Calculated properties

With DFT (r2SCAN), we obtain for MgMn$_4$GeAs$_2$ [Aem2] a formation energy from the elements of -0.36 eV per atom.
Calculations on Ti$_4$Ni$_2$Tl [I4/mmm] with r²SCAN+rVV10 yield a formation energy from the elements of -0.18 eV per atom.
With DFT (PBE), we obtain for NaTiH5 [P4/n] a formation energy from the elements of -0.23 eV per atom.
Calculations on matlockite-type BaIF [P4/nmm] with DFT (r2SCAN) yield a formation energy from the elements of -3.20 eV per atom.